compound; space group; case; method; result
triclinic Co7RhZn4B4; P1; -; PET-OMat-S (machine-learned potential); E_form -0.2 eV/atom
tetragonal La3Zn2Ga; P4/mmm; substitutional lithium on the zinc site (Li_{Zn}), 1 in 8; r²SCAN; "length of lattice vector a 3.746 angstrom; lattice parameter c 11.44 angstrom; average of the 8 shortest interatomic distances from the doping site 3.359 angstrom; per-atom volume change ΔV/V_0 0.742 %"
orthorhombic ordered Mg0.25Hg0.75Se0.5Te0.5; Pmm2; substitutional copper on the mercury site (Cu_{Hg}) (next to 2 Se and 2 Te), 1 in 12; r²SCAN; energy of substitution 0.5 eV
monoclinic InSnI3; C2/m; -; HSE06; minimum nearest-neighbour distance 2.980 angstrom